{"compound": "gas-phase ion-pair formation e⁻ + ZnH(SMe) → Zn(SMe)⁺ + H⁻ + e⁻", "method": "B2GP-PLYP-D3(BJ)//ωB97X-D3(BJ)", "remark": "not checked against measurements", "thermochemical threshold energy at 0 K [eV]": 10.45}
{"compound": "the gas-phase dissociative ionization e⁻ + RhBr → Rh + Br⁺ + 2 e⁻", "method": "r2SCAN-D4//ωB97X-D3(BJ)", "remark": "not checked against measurements; includes a large, rough spin-orbit shift; a ground state's spin is unsure; an atom's spin-orbit lowering may be too small", "thermochemical threshold energy at 0 K [eV]": 14.96}
{"compound": "e + BF(NH3) → NH3 + BF+ + 2e (dissociative ionization, gas phase)", "method": "r2SCAN-D4//ωB97X-D3(BJ)", "remark": "not checked against measurements", "thermochemical threshold energy at 0 K [eV]": 10.77}
{"compound": "gas-phase dissociative ionization e⁻ + 1-C6H12 → CH2CHCH2CH2⁺ (rearranged) + C2H5 + 2 e⁻", "system": "parent molecule: 1-hexene", "method": "r2SCAN-D4//ωB97X-D3(BJ)", "thermochemical threshold energy at 0 K [eV]": 10.00}
{"compound": "the gas-phase dissociative electron attachment e⁻ + Sn(NHMe)4 → Sn(NHMe)3⁻ + NHMe", "method": "B2GP-PLYP-D3(BJ)//ωB97X-D3(BJ)", "remark": "not checked against measurements", "thermochemical threshold energy at 0 K [eV]": 0.72}
{"compound": "gas-phase dissociative electron attachment e⁻ + NMe3 → CH2NMe2⁻ + H", "system": "parent molecule: trimethylamine", "method": "PBE0-D3(BJ)//ωB97X-D3(BJ)", "remark": "not checked against measurements", "thermochemical threshold energy at 0 K [eV]": 4.18}
{"compound": "the gas-phase dissociative ionization e⁻ + RuI(CO)4 → RuI(CO)3 + CO⁺ + 2 e⁻", "method": "PBE0-D3(BJ)//ωB97X-D3(BJ)", "remark": "not checked against measurements", "thermochemical threshold energy at 0 K [eV]": 15.23}
{"compound": "gas-phase dissociative ionization e⁻ + SnCl2(SMe2) → SnCl(SMe2)⁺ + Cl + 2 e⁻", "method": "r2SCAN-D4//ωB97X-D3(BJ)", "remark": "not checked against measurements", "thermochemical threshold energy at 0 K [eV]": 10.27}
{"compound": "reaction HfHF(g) + e⁻ → HfF⁻(g) + H(g)", "method": "r2SCAN-D4//ωB97X-D3(BJ)", "remark": "not checked against measurements", "thermochemical threshold energy at 0 K [eV]": 2.52}
{"compound": "the gas-phase ion-pair formation e⁻ + BCl3(PH3) → BCl2(PH3)⁺ + Cl⁻ + e⁻", "method": "ωB97M-V//ωB97X-D3(BJ)", "remark": "not checked against measurements", "thermochemical threshold energy at 0 K [eV]": 7.00}
{"compound": "dissociative electron ionisation of an isolated RhO(OH)2 molecule into Rh(OH)2⁺, atomic oxygen and 2 outgoing electrons", "method": "r2SCAN-D4//ωB97X-D3(BJ)", "remark": "not checked against measurements; a ground state's spin is unsure", "thermochemical threshold energy at 0 K [eV]": 13.47}
{"compound": "the gas-phase dissociative ionization e⁻ + WF2Cl3 → WFCl3⁺ + F + 2 e⁻", "method": "r2SCAN-D4//ωB97X-D3(BJ)", "remark": "not checked against measurements", "thermochemical threshold energy at 0 K [eV]": 12.81}
{"compound": "dissociative electron attachment to gas-phase CF3CHFCHF2 yielding rearranged CF3CHFCHF⁻ and F", "system": "parent molecule: 1,1,1,2,3,3-hexafluoropropane", "method": "PBE0-D3(BJ)//ωB97X-D3(BJ)", "remark": "not checked against measurements", "thermochemical threshold energy at 0 K [eV]": 2.28}
{"compound": "electron ionization of gaseous RuF2(CO)4 with neutral loss of RuF2(CO)3 to leave CO⁺ and 2 free electrons", "method": "PBE0-D3(BJ)//ωB97X-D3(BJ)", "remark": "not checked against measurements", "thermochemical threshold energy at 0 K [eV]": 14.98}
{"compound": "gas-phase ion-pair dissociation e⁻ + TaF2Cl3 → TaFCl3⁺ + F⁻ + e⁻", "method": "ωB97M-V//ωB97X-D3(BJ)", "remark": "not checked against measurements", "thermochemical threshold energy at 0 K [eV]": 9.50}
{"compound": "gas-phase dissociative ionization e⁻ + SiCpMe3 → SiMe3⁺ + Cp + 2 e⁻", "method": "ωB97M-V//ωB97X-D3(BJ)", "remark": "not checked against measurements", "thermochemical threshold energy at 0 K [eV]": 9.35}
{"compound": "electron ionization of gaseous Fe(CO)4(PH3) with neutral loss of Fe(CO)3(PH3) to leave CO⁺ and 2 free electrons", "method": "PBE0-D3(BJ)//ωB97X-D3(BJ)", "remark": "not checked against measurements; the double hybrid and the other functionals disagree; a ground state's spin is unsure", "thermochemical threshold energy at 0 K [eV]": 15.51}
{"compound": "gas-phase EI fragmentation pathway OsI2 + e⁻ → OsI + I⁺ + 2e⁻", "method": "PBE0-D3(BJ)//ωB97X-D3(BJ)", "remark": "not checked against measurements; includes a large, rough spin-orbit shift", "thermochemical threshold energy at 0 K [eV]": 13.43}
{"compound": "gas-phase ion-pair formation e⁻ + Si(SiMe3)F2 → SiF2⁻ + SiMe3⁺ + e⁻", "method": "ωB97M-V//ωB97X-D3(BJ)", "remark": "not checked against measurements", "thermochemical threshold energy at 0 K [eV]": 7.12}
{"compound": "gas-phase ion-pair formation e⁻ + SnMe3F → SnMe3⁺ + F⁻ + e⁻", "method": "r2SCAN-D4//ωB97X-D3(BJ)", "remark": "not checked against measurements", "thermochemical threshold energy at 0 K [eV]": 8.40}
{"compound": "reaction InBrI(g) + e⁻ → InBr⁻(g) + I(g)", "method": "PBE0-D3(BJ)//ωB97X-D3(BJ)", "remark": "not checked against measurements", "thermochemical threshold energy at 0 K [eV]": 0.42}
{"compound": "gas-phase EI fragmentation pathway Ta(O)H + e⁻ → TaO + H⁺ + 2e⁻", "method": "PBE0-D3(BJ)//ωB97X-D3(BJ)", "remark": "not checked against measurements; a ground state's spin is unsure", "thermochemical threshold energy at 0 K [eV]": 16.30}
{"compound": "gas-phase dissociative electron attachment e⁻ + HiPr-amd → iPr-amd⁻ + H", "system": "parent molecule: N,N'-diisopropylacetamidine", "method": "PBE0-D3(BJ)//ωB97X-D3(BJ)", "remark": "not checked against measurements", "thermochemical threshold energy at 0 K [eV]": 2.16}
{"compound": "gas-phase ion-pair formation e⁻ + (COF)2 → FCO⁺ + FCO⁻ (much stretched) + e⁻", "system": "parent molecule: oxalyl fluoride", "method": "B2GP-PLYP-D3(BJ)//ωB97X-D3(BJ)", "remark": "not checked against measurements", "thermochemical threshold energy at 0 K [eV]": 10.58}